kesterite-type Ag2GeSe4Zn, (103) facet
functional: r2SCAN+rVV10
surface energy: 0.55 J/m^2